First-principles data

compound & space group & system & functional & remark & result & measured \\
\hline
Sc2Sn3 & Immm & - & r2SCAN meta-GGA & - & density of states within about 0.2 eV of the Fermi energy 0.528 states/eV per atom & - \\
trigonal AuIn$_{2}$Ni & P3m1 & - & DFT-LDA & - & density of states within about 0.2 eV of the Fermi energy 0.494 states/eV per atom; avg. Fermi velocity v$_{F}$ 5.599 10⁵ m/s & - \\
trigonal CuIn$_{2}$Pd$_{2}$ & P$\bar{3}$m1 & - & vdW-DF2 & - & density of states within about 0.2 eV of the Fermi energy 0.400 states/eV per atom & - \\
orthorhombic Al$_{3}$Ni$_{2}$Pt & Cmmm & - & DFT (PBEsol) & - & density of states within about 0.2 eV of the Fermi energy 0.389 states/eV per atom & - \\
tetragonal InN$_{2}$V$_{7}$ & P4/mmm & - & r2SCAN meta-GGA & doubtful & density of states within about 0.2 eV of the Fermi energy 0.954 states/eV per atom & - \\
Nb5CN4 & R-3m & at 15 GPa & r2SCAN meta-GGA & - & density of states within about 0.2 eV of the Fermi energy 0.389 states/eV per atom & - \\
rhombohedral MgPb$_{3}$Se$_{5}$Sn & R3m & at the lattice parameters of MgPb$_{3}$SnS$_{5}$ & N12 & - & density of states within about 0.2 eV of the Fermi energy 0.028 states/eV per atom & - \\
hexagonal Co$_{3}$Ni & P6$_{3}$/mmc & under uniaxial strain of -2.4% in the [1$\bar{1}$00] direction & DFT (PBEsol) & - & density of states within about 0.2 eV of the Fermi energy 0.674 states/eV per atom; spin polarization near the Fermi level -54.55 %; highest spin moment of any atom 1.621 μB; total energy per atom referenced to zero strain 6.345 meV per atom; axial stress under uniaxial loading (tensile positive) -8.334 GPa & - \\
hexagonal molybdenum monocarbide (MoC) & P$\bar{6}$m2 & at the lattice parameters of VC & OFR2 & - & density of states within about 0.2 eV of the Fermi energy 0.192 states/eV per atom; avg. Fermi velocity v$_{F}$ 6.567 10⁵ m/s & - \\
cubic F$_{6}$NbZn & Fm$\bar{3}$m & ε$_{biax}$ = -0.5% in the (001) plane & vdW-DF-C09 & doubtful: the average over energy may be far from the value at the Fermi level itself, and can even change the other way & density of states within about 0.2 eV of the Fermi energy 1.809 states/eV per atom & - \\
tetragonal CdCoMnSi & P4mm & - & DFT-LDA & - & density of states within about 0.2 eV of the Fermi energy 0.394 states/eV per atom; avg. Fermi velocity v$_{F}$ 4.110 10⁵ m/s; spin polarization near the Fermi level 3.79 %; highest spin moment of any atom 2.265 μB & - \\
tetragonal NiRu$_{3}$ & P4/mmm & - & WC & - & density of states within about 0.2 eV of the Fermi energy 1.339 states/eV per atom; avg. Fermi velocity v$_{F}$ 3.867 10⁵ m/s & - \\
trigonal Hf$_{2}$SSe$_{5}$Ti & P3m1 & ε$_{biax}$ = +0.5% in the (0001) plane & DFT-LDA & - & density of states within about 0.2 eV of the Fermi energy 0.115 states/eV per atom & - \\
ZrGaMg2 & I4/mmm & - & vdW-DF2 & - & density of states within about 0.2 eV of the Fermi energy 0.980 states/eV per atom; avg. Fermi velocity v$_{F}$ 3.245 10⁵ m/s & - \\
cubic manganese aluminum (MnAl) & Pm$\bar{3}$m & ε$_{biax}$ = +1.6% in the (001) plane & r2SCAN meta-GGA & - & density of states within about 0.2 eV of the Fermi energy 0.517 states/eV per atom; avg. Fermi velocity v$_{F}$ 5.524 10⁵ m/s; spin polarization near the Fermi level -40.96 %; highest spin moment of any atom 3.368 μB & unstrained MnAl (τ, P4/mmm): ordered moment 1.94 μB (for Mn) \\
monoclinic HfN$_{4}$Nb$_{3}$ & C2/m & - & DFT (PBEsol) & - & density of states within about 0.2 eV of the Fermi energy 0.376 states/eV per atom & - \\
trigonal As$_{4}$CaCd$_{5}$ & P$\bar{3}$m1 & - & DFT (PBEsol) & - & density of states within about 0.2 eV of the Fermi energy 0.161 states/eV per atom & - \\
cubic CrIr$_{3}$ & Pm$\bar{3}$m & under uniaxial strain of +1.5% in the [111] direction & WC & - & density of states within about 0.2 eV of the Fermi energy 0.739 states/eV per atom; avg. Fermi velocity v$_{F}$ 5.591 10⁵ m/s; spin polarization near the Fermi level 40.45 %; highest spin moment of any atom 1.671 μB & - \\
rhombohedral CrMoO$_{6}$V$_{2}$ & R3 & ε$_{biax}$ = -0.8% in the (0001) plane & MS0 & doubtful & density of states within about 0.2 eV of the Fermi energy 0.551 states/eV per atom; spin polarization near the Fermi level 11.15 %; highest spin moment of any atom 2.586 μB & - \\
CoRu2Au & P4/mmm & - & WC & - & density of states within about 0.2 eV of the Fermi energy 1.344 states/eV per atom; avg. Fermi velocity v$_{F}$ 3.036 10⁵ m/s; spin polarization near the Fermi level -17.73 %; highest spin moment of any atom 0.823 μB; MAE per unit volume (positive for easy-axis anisotropy) -0.276 MJ/m³; m$_{L}$ (most magnetic element) 0.028 μB & - \\
VCo2 & Fd-3m & - & LDA (VWN) & - & density of states within about 0.2 eV of the Fermi energy 1.937 states/eV per atom & - \\
trigonal S$_{2}$SnTe$_{2}$Ti & P$\bar{3}$m1 & - & r2SCAN+rVV10 & doubtful & density of states within about 0.2 eV of the Fermi energy 0.663 states/eV per atom & - \\
tetragonal AuGeZn$_{2}$ & P4/mmm & - & HSE06 hybrid DFT & - & density of states within about 0.2 eV of the Fermi energy 0.261 states/eV per atom; avg. Fermi velocity v$_{F}$ 12.18 10⁵ m/s & - \\
hexagonal Cd$_{3}$Ni$_{2}$Zr & P6/mmm & at the lattice parameters of ZrNi$_{2}$Zn$_{3}$ & SCAN & - & density of states within about 0.2 eV of the Fermi energy 0.635 states/eV per atom; highest spin moment of any atom 0.000 μB & - \\